Rh self-diffusion along the Σ9 (114)[1-10] symmetric tilt grain boundary in fcc Rh by PBEsol (remark: the same calculation in r2SCAN missed its lab check) => formation energy of the Rh vacancy 1.51 eV, formation energy of the Rh self-interstitial 3.41 eV
Rh self-diffusion along the coincidence interface of Rh(111) with Ti(0001), matched at 16:13 surface cells, rotated by 13.9°, Ti strained by 1.6% and 1.6% by RPBE (remark: the same calculation in r2SCAN missed its lab check; an idealized interface; metastable, as the host can rebuild around the defect) => formation energy of the Rh vacancy 1.30 eV